Simulation summary

With RPA@r2SCAN, we obtain for AgAlS2 (P3m1) a formation energy of -0.97 eV per atom. Calculations on NbW<sub>2</sub>Al (P4/mmm) with PBEsol yield a formation energy of 0.08 eV per atom. Calculations on CrFeIr<sub>2</sub> (Pmm2) (superlattice with 1/1 periodicity) with TM (remark: doubtful: it includes the strain energy of another functional's geometry) yield a formation energy of -0.11 eV per atom. Calculations on HfFeZn4 (F-43m) with r²SCAN yield a formation energy of -0.02 eV per atom. With PBEsol, we obtain for BaPtGaSn2 (I4mm) a formation energy of -0.74 eV per atom. With PBEsol, we obtain for CdHgSn<sub>2</sub>Se<sub>2</sub> (Pmma) (superlattice with 2/2 periodicity) a formation energy of -0.25 eV per atom. Calculations on Sc3BiSeS (Pmmm) (1 + 1 superlattice) with PBEsol yield a formation energy of -1.38 eV per atom. Calculations on Sc<sub>4</sub>BC (Imma) (superlattice with 1/1 periodicity) with PET-MAD-S 1.6 (machine-learned potential) yield a formation energy of -0.36 eV per atom. Calculations on Ca2ZrSiO6 (P4/mmm) (1 + 1 superlattice) with MACE-MPA-0 (machine-learned potential) yield a formation energy of -3.02 eV per atom. Calculations on Ti3Si (Pmmn) with r²SCAN yield a formation energy of -0.49 eV per atom. With HSE06, we obtain for TiCo<sub>2</sub>Rh (P4/mmm) (remark: doubtful: it includes the strain energy of another functional's geometry) a formation energy of -0.10 eV per atom. With PET-OMat-S (machine-learned potential), we obtain for ZrTiMo<sub>2</sub>Mg<sub>2</sub>C<sub>2</sub> (P3m1) (superlattice with 1/1 periodicity) a formation energy of -0.24 eV per atom. Calculations on YLuTa2N4 (P-3m1) (3 + 3 superlattice) with r²SCAN yield a formation energy of -1.71 eV per atom. With PET-MAD-S 1.6 (machine-learned potential), we obtain for Hf<sub>3</sub>Ti<sub>3</sub>Te<sub>4</sub>Se<sub>2</sub> (R32) (superlattice with 2/2 periodicity) a formation energy of -0.88 eV per atom. With r²SCAN, we obtain for Zr<sub>6</sub>Al<sub>2</sub>BC (R-3m) (superlattice with 2/2 periodicity) a formation energy of -0.53 eV per atom. Calculations on CoRuNiAl (P4/nmm) (superlattice with 1/1 periodicity) with LDA (remark: doubtful: it includes the strain energy of another functional's geometry) yield a formation energy of -0.19 eV per atom.